With r2SCAN, we obtain for Ni at the Mo/SiO₂ coincidence phase boundary, (110) plane of Mo against the O-terminated (0001) plane of α-quartz SiO₂ (ground-state solute site, one solute per 1.19 nm² of interface, lattice-matched at 17:6 surface cells with a 4.7° twist, SiO₂ strained by -0.9% and -4.3%) (remark: an idealized interface, with no sites tried inside the SiO2; the partner has distorted) a solute-to-nearest-Mo distance for the Ni solute of 2.42 Å, a solute-to-nearest-O distance for the Ni solute of 3.30 Å, a Ni solute charge from Bader analysis of -0.41 e, an on-site moment of the Ni solute by Hirshfeld population analysis of 0.00 μB and an atomic volume of the Ni solute (Voronoi) of 16.4 Å³.